crystal	symmetry	system	theory	remark	result	measured
SrCu2O3	Cmmm	at 1.5 GPa	DFT-r2SCAN	-	lowest optical phonon at the zone centre (negative if imaginary) 126.1 cm⁻¹	-
rhombohedral Bi₂Se₃	R3̄m, rhombohedral	under 1.5 GPa pressure	MACE-MPA-0+D3(BJ) (machine-learned potential)	-	lowest optical phonon at the zone centre (negative if imaginary) 46.80 cm⁻¹	-
PbCuCoFe	F4̄3m, cubic	-	EAM (force field)	-	volume 15.8 Å³ per atom	-
Y2O3	R-3c	-	GLLB-SC	-	hole mass (harmonic mean over directions) 2.546 m_e	-
LaCuS2	P21/c	+1% uniaxial strain along [010]	DFT-PBE	-	hole mass (harmonic mean over directions) 0.501 m_e; energy relative to the unstrained cell 0.665 meV/atom; uniaxial stress, positive in tension 1.018 GPa	-
ideal β-cristobalite GeO₂	-	-	GW (G0W0 from PBEsol)	-	theoretical smallest direct gap 6.484 eV	GeO2 (rutile, P42/mnm): optical gap 5.35 eV (direct-allowed transition)
Mo₂WSi₆	C222, orthorhombic	(010) biaxial strain, ε = -0.5%	PET-OMat-S (machine-learned potential)	-	volume 13.5 Å³ per atom	-
VTa₃C₄	Cmmm, orthorhombic	-	DFT (LDA)	doubtful: it includes the strain energy of another functional's geometry	energy relative to the P21/m order 0.276 meV/atom	-
ordered Ni₂Ge₀.₇₅Si₀.₂₅	Imm2, orthorhombic	under 12 GPa pressure	DFT-PBEsol	-	density of states within about 0.4 eV of the Fermi level 0.499 states/eV per atom	-
AgCoRu₂	Pmmm, orthorhombic	-	DFT-PBE	doubtful	lattice constant b 3.688 Å; lattice constant c 5.784 Å	-
ScZnAlO4	R3m	+1% biaxial strain in the (0001) plane	PET-OMAD-S (machine-learned potential)	-	lowest optical phonon at the zone centre (negative if imaginary) 106.3 cm⁻¹	-
ZnSnTe₂	R3̄m, rhombohedral	-	DFT-PBEsol	-	lattice constant a 4.193 Å; lattice constant c 20.73 Å; density 6.936 g/cm³; mean distance to the nearest neighbour 2.922 Å; shortest distance from Te to its first shell of neighbours 2.866 Å; longest distance from Te to its first shell of neighbours 3.089 Å	-